TiPt (Cmcm) was studied in r2SCAN, where its ε1 at 633 nm equals 0.66 and its optical dielectric constant (imaginary part, 633 nm) equals 23.
rhombohedral CsNa2PuCl6 (R3, #146) was studied in HSE06, where its theoretical smallest valence-to-conduction band separation at the same k-point equals 3.71 eV.
rhombohedral Zr3Ni8Al (R3m, #160) was studied in r2SCAN (remark: metallic, and in good metals electrons carry most of the heat), where its bulk-to-shear modulus ratio equals 2.35, its P-wave velocity VP equals 5.96 km/s, its transverse speed of sound equals 3.10 km/s, its vm equals 3.47 km/s, its ΘD equals 437 K and its amorphous limit of the lattice thermal conductivity equals 1.2 W m⁻¹ K⁻¹.
Within r2SCAN+U, monoclinic BaCo3O6 (C2/m, #12) is found to have an elastic modulus c46 of 13.9 GPa.
monoclinic Li2MnS3 (C2/m, #12) was studied in r2SCAN, where its average electron effective mass equals 1.40 m₀.
Within r2SCAN, orthorhombic ZrTiCo (Imma, #74) is found to have a largest local spin moment inside an integration sphere of 0.45 Bohr magnetons.
Within r2SCAN+rVV10, monoclinic Ba6Au3IBr2 (C2/m, #12) is found to have an electric field gradient (EFG) Vzz at iodine nuclei of -0.70 ×10²¹ V/m², a (Vxx − Vyy)/Vzz at the I site of 0.37, an absolute value of eQV_zz/h at the iodine nucleus of 11.6 MHz, a position of the highest-frequency peak in the iodine NQR spectrum of 3.39 MHz, an electric field gradient (EFG) Vzz at bromine nuclei of 0.40 ×10²¹ V/m² and a (Vxx − Vyy)/Vzz at the Br site of 0.67.
orthorhombic Ba(OH)At (Pnma, #62) was studied in r2SCAN+rVV10, where its astatine 6p occupation number per atom equals 5.7 and its DOS-weighted average of E − E_VBM over occupied At 6p states equals -0.91 eV.
Within r2SCAN, rhombohedral Hf2CTe (R3m, #160) is found to have an average Bader charge of Hf of 1.70 e, an average Bader charge of C of -2.27 e and an average Bader charge of Te of -1.13 e.
C7H10FN3O3S (P-1) was studied in r2SCAN+rVV10, where its elastic modulus c24 equals -2.6 GPa, its elastic modulus c25 equals -0.1 GPa, its elastic modulus c26 equals -0.3 GPa, its elastic modulus c34 equals -3.7 GPa, its elastic modulus c35 equals 2.5 GPa and its elastic modulus c36 equals -0.9 GPa.
rhombohedral Na4YPu3S8 (R-3m, #166) was studied in r2SCAN, where its average electron effective mass equals 8.40 m₀.
tetragonal BaSn (I4_1/amd, #141) was studied in r2SCAN, where its N(EF) with SOC equals 0.23 per eV per atom.